DFT results

## Ga2S2Te (#109), -3.6% biaxial strain in (001), no Poisson relaxation
MACE-MPA-0+D3(BJ) (machine-learned potential) results
energy relative to the unstrained cell: 17.39 meV/atom
mean in-plane stress, positive in tension: -3.232 GPa

## Pb2Al2MnRe (#115)
PBE results
density of states within about 0.2 eV of the Fermi level: 0.363 states/eV per atom
spin polarisation near the Fermi level: -32.51 %
largest spin moment on one atom: 2.788 μB